Calculated properties

α-H elimination from adsorbed CpRu(CO)2(C2H5) to CpRu(CO)2(CHCH3)* + H* on Ru(10$\bar{1}$5) precovered with 4.1 C$_2$H$_5$/nm² (slab cell with a surface area of 1.69 nm²) was studied in RPBE//rev-vdW-DF2 (remark: the reactant is unbound in this method, so this means little), where its activation barrier relative to the adsorbed reactant equals 0.10 eV. Within optB88-vdW//rev-vdW-DF2, the reaction CH3CCH3* → CH3CCH2* + H* on Al/Cu-terminated η2-CuAl(001) (axes b < c < a) (remark: the same calculation in rev-vdW-DF2 missed its lab check) is found to have an activation barrier relative to the adsorbed reactant of 1.06 eV.